At the GGA-PBEsol level, MgZnAsBr (space group R3m) shows a volume of 27.1 Å³/atom.
Measurements on Si (Fd-3m) find a Poisson's ratio of 0.23 (substrate, approximate), a transverse speed of sound of 5.34 km/s and a Debye temperature of 645 K (single crystal, 280 K). Measurements on Si (cubic, Fd-3m) find a Knoop hardness of 1150 kgf/mm² (298 K). Measurements on Si (diamond structure, Fd-3m) find a longitudinal speed of sound of 8433 m/s. According to MACE-MPA-0 (machine-learned potential), hexagonal diamond Si has a second-order elastic constant C44 of 43.51 GPa, a VRH Poisson's ratio of 0.245, an empirically predicted hardness HV of 8.019 GPa, a vL (polycrystal) of 8.327 km/s, a S-wave velocity of the polycrystalline material of 4.839 km/s and a Debye temperature (elastic) of 583.5 K.
At the revTPSS level, InGaAlP3 (space group P3m1) shows a formation energy from the elements of -0.34 eV atom⁻¹.
At the HSE06 level, Gd2NClI2 (space group P-4m2) shows a net magnetic moment μ of 2.33 Bohr magnetons per atom.
At the GGA-PBEsol level, ScBiO3 (space group Cc) (remark: doubtful) shows a harmonic mean of the directional hole effective masses of 1.707 m_e.
According to SevenNet-l3i5 (machine-learned potential), tetragonal CsO2 (space group I4/mmm) (+1% biaxial strain in the (001) plane) has a total energy per atom referenced to zero strain of 0.645 meV/atom and a mean in-plane stress σ∥ (positive = tensile) of 0.410 GPa.
At the GGA-PBE level, TiSi2O6 (space group C2) (-1% biaxial strain in the (100) plane) shows a volume of 14.0 Å³/atom.
At the PET-OMAD-S (machine-learned potential) level, PdAl2Si2 (space group P-3m1) shows a volume of 16.8 Å³/atom.
At the PBE+D3(BJ) level, AgO4I (space group I-42m) (+1% biaxial strain in the (001) plane, other dimensions held) shows a calculated direct band gap of 0.765 eV.
According to GGA-PBEsol, Ge2SiN4 (space group Cc) (+1.5% biaxial strain in the (100) plane) has a lattice constant a of 6.673 Å, a b-axis length of 9.590 Å, a lattice constant c of 5.874 Å, a mass density of 4.989 g cm⁻³, an average nearest-neighbor distance ⟨dNN⟩ of 1.791 Å and a minimum distance from Ge to its nearest neighbors of 1.829 Å.
According to MEAM (force field), MnFe2Co9 (space group P4/mmm) has a lowest optical phonon frequency at Γ (imaginary shown as negative) of 101.9 cm⁻¹.
At the PET-MAD-S 1.6+D3(BJ) (machine-learned potential) level, Rb2PdC2 (space group P-3m1) (+1.5% biaxial strain in the (0001) plane, other dimensions held) shows a total energy per atom referenced to zero strain of 2.185 meV/atom and a mean in-plane stress σ∥ (positive = tensile) of 0.872 GPa.